Calculated properties

Crystal; Case; Method; Remark; Formation energy of the added O (relative to O2 at 0 K, uncorrected) [eV]
short-circuited Ru(0001)/Pca2_1-Hf₀.₅Zr₀.₅O₂(111)/Ru(0001) heterostructure; 6 cation planes thick, ordered alloy, hcp Ru strained to fit the film, abrupt single-domain model, polarization counted from cubic fluorite, polarized from bottom to top, with one added O atom in the top electrode, one per 45 Å², neutral cell; RPBE on r2SCAN+rVV10 geometries; not checked against measurements; 0.57